First-principles data

We ran vdW-DF on trigonal HfSn2SSe5 in P3m1 (under uniaxial strain of -1.5% in the [1-100] direction) and found that its reciprocal of the direction-averaged inverse hole effective mass is 0.518 m0.
We ran r²SCAN on monoclinic IrNi5 in C2/m (under uniaxial strain of +0.8% in the [001] direction) and found that its magnetization M is 0.78 μ_B/atom.
We ran HSE06+D3 on rhombohedral WCl6 in R-3 (remark: doubtful) and found that its electron band mass is 1.35 m0.
We ran r²SCAN on Mg2CdZn4O7 in R3m (-3% uniaxial strain along [0001]) and found that its average volume per atom is 12.3 Å^3/atom.
We ran vdW-DF2 on tetragonal Co7GeSi6 in P4/mmm and found that its magnetization M is 0.25 μ_B/atom.
We ran HSE06+D3 on monoclinic C13H10N4O5 in C2 ((010) biaxial strain, ε = -3%) and found that its calculated VBM–CBM gap is 2.90 eV.
When triclinic SnAu2H8 in P-1 is calculated with r2SCAN+D3(BJ) (remark: doubtful: the average over energy may be far from the value at the Fermi level itself, and can even change the other way), the DOS within ~0.4 eV of E_F is 0.035 states/eV per atom.
We ran r²SCAN on rhombohedral Ir3Te4 in R-3m and found that its DOS within ~0.2 eV of E_F is 0.885 states/eV per atom.